Calculated properties

[r²SCAN+D3(BJ)] MgAg2SiS4 (1 0 0) [I-42m], 8.2 Å thick: electron affinity = 4.76 eV
[HSE06 hybrid DFT] CaPtCuGa2 [I-4m2], neutral Cu vacancy, 25-atom cell, from the pure elements (remark: doubtful: it includes the strain energy of another functional's geometry): defect formation energy = 0.03 eV
[DFT (PBEsol)] intermetallic In5Bi (10-10) [R32], 6.6 Å thick (remark: doubtful: the cells may differ in a second way, such as a distortion that only some of them made, so their differences needn't come from the stated change): work function = 3.99 eV
[DFT (PBEsol)] Ru3ZnSi2 (ruthenium zinc silicide) [P4/mmm]: elastic constant C33 = 361.5 GPa, elastic constant C44 = 97.63 GPa, Poisson's ratio (Hill average) = 0.304, longitudinal speed of sound in a polycrystal = 6.444 km/s, transverse speed of sound in a polycrystal = 3.421 km/s, elastic Debye temperature = 488.8 K
[HSE06 hybrid DFT] intermetallic Nb2V3Al [R-3m], Hf on the vanadium site (Hf_{V}), on 1 of 12 sublattice sites: density of states within about 0.4 eV of the Fermi level = 0.717 states/eV per atom
[WC] FeCo2 [C2/m], (001) surface, 7.9 Å film: net moment = 2.06 μB/atom
[SCAN+rVV10] K2NaI3 (potassium sodium iodide) [Immm], (1 0 0)-oriented surface, 9.5 Å thick: ionization energy = 5.71 eV
[DFT (PBEsol)] ordered Cs2AuAs0.5P0.5 [Amm2]: elastic Debye temperature = 103.0 K, hole mass (harmonic mean over directions) = 0.730 m_e, highest zone-centre vibration of the computed cell = 296.5 cm⁻¹
[HSE06 hybrid DFT] Nb10Ge7 (niobium germanide) [P-31m], (10-10)-oriented surface, 13.4 Å thick (remark: doubtful: it includes the strain energy of another functional's geometry): surface energy = 2.10 J/m2
[DFT (PBEsol)] In6GaP3As4 [R3m]: bulk modulus = 61 GPa
[HSE06 hybrid DFT] Y2ScAu [Imm2], (100) surface, 7.1 Å film: computed band gap = 0.00 eV
[HSE06 hybrid DFT] MgBeSe2 (magnesium beryllium selenide) [Cm], (0 1 0)-oriented surface, 5.8 Å thick: computed smallest direct gap = 3.330 eV